Calculated properties

When monoclinic ordered MgHf0.5Zr0.5N2 [P2/m, no. 10] is calculated with DFT-r2SCAN, the enthalpy of formation is -1.63 eV/atom. We ran DFT-HSE06 on AuHg2AlSe4 [I-42m] (remark: doubtful: it includes the strain energy of another functional's geometry) and found that its enthalpy of formation is -0.45 eV/atom. In the lab, TaN (phase not stated) shows a formation enthalpy of -58.2 kcal/mol (298 K). We ran DFT-PBEsol on zinc-blende tantalum nitride and found that its enthalpy of formation is -0.81 eV/atom. When cubic BaGeSi [P213, no. 198] is calculated with DFT-PBEsol, the enthalpy of formation is -0.46 eV/atom. We ran PBEsol+D3(BJ) on SnCd3STe3 [P3m1] (remark: doubtful: it includes the strain energy of another functional's geometry) and found that its enthalpy of formation is -0.27 eV/atom. When monoclinic TiMo2S8 [C2/m, no. 12] is calculated with rev-vdW-DF2, the enthalpy of formation is -0.60 eV/atom. We ran DFT-HSE06 on CoPd4Zn [P4/mmm] (remark: doubtful: it includes the strain energy of another functional's geometry) and found that its enthalpy of formation is -0.44 eV/atom. We ran DFT-PBEsol on tetragonal CrMnCo4Al2 [P4/mmm, no. 123] and found that its enthalpy of formation is -0.30 eV/atom. When orthorhombic PbMgSn2S4 [Cmmm, no. 65] is calculated with DFT-PBEsol, the enthalpy of formation is -0.70 eV/atom. We ran PET-OMat-S (machine-learned potential) on TaMo3Pt2Co2 [Fmm2] and found that its enthalpy of formation is -0.20 eV/atom. We ran DFT (LDA) on ZrIr2Co [P4/mmm] (remark: doubtful: it includes the strain energy of another functional's geometry) and found that its enthalpy of formation is -0.56 eV/atom. We ran SevenNet-0 (machine-learned potential) on MgHg5Te6 [P3m1] and found that its enthalpy of formation is -0.30 eV/atom.